4H-SnS2, Cd substituting for Sn, on 1 of 18 sublattice sites
functional: r²SCAN+D3(BJ)
lattice constant a: 3.665 Å
lattice constant c: 11.84 Å
mean distance from the doped site to its 6 nearest neighbours: 2.617 Å
change in volume per atom: -0.414 %